DFT results

1. monoclinic Au1 Pt4 Sn1 [P21/m, monoclinic]: SevenNet-l3i5 (machine-learned potential) G_VRH 34.32 GPa, Young's modulus (Voigt–Reuss–Hill average) 97.01 GPa, Poisson's ratio (Hill) 0.414, speed of sound (longitudinal, polycrystalline) 3.595 km s⁻¹, polycrystalline shear wave velocity 1.380 km s⁻¹, θ_D from elastic constants 181.8 K
2. YFBr2, neutral F vacancy in a sheet, 36-atom cell, from the pure elements: AM05 (remark: doubtful: it includes the strain energy of another functional's geometry) E_form 6.85 eV